N on C's site next to O on C's site in 4H-SiC in P63mc (on the hexagonal site of C and the quasi-cubic site of C, net spin 1 μB at charge 0 and 0 μB at charge -1, in a metastable form at charge 0) was studied in hybrid DFT (HSE06) (remark: one charge is never the lowest (negative U); it has rearranged away from the named sites), where its mass-weighted structural difference ΔQ = (Σ mi ΔR_i²)^½ between charge states 0 and -1 equals 4.46 amu^½ Å and its maximum ionic displacement between the 0 and -1 charge states equals 0.90 Å.
Vanadium incorporated on the Al sublattice in alpha-aluminium oxide in R-3c (net spin moment: 2 μB for charge 0, 3 μB for charge -1) was studied in HISS, where its mass-weighted structural difference ΔQ = (Σ mi ΔR_i²)^½ between charge states 0 and -1 equals 0.99 amu^½ Å and its maximum ionic displacement between the 0 and -1 charge states equals 0.09 Å.
Within hybrid DFT (HSE06), In incorporated on the Ga sublattice paired with a N interstitial in alpha-gallium(III) nitride (net spin moment: 1 μB for charge +2, 2 μB for charge +1) (remark: the pair isn't bound at some charges) is found to have a mass-weighted structural difference ΔQ = (Σ mi ΔR_i²)^½ between charge states +2 and +1 of 2.33 amu^½ Å and a maximum ionic displacement between the +2 and +1 charge states of 0.18 Å.